Computed values

1. YScCTe (P63mc): r2SCAN (remark: doubtful) phonon resistivity ρph perpendicular to c at T = 300 K 74.31 uOhm cm, phonon contribution to the c-axis resistivity at 300 K 192.3 uOhm cm, electron-phonon coupling constant λ 0.281, electron mean free path λ (300 K) 6.669 nm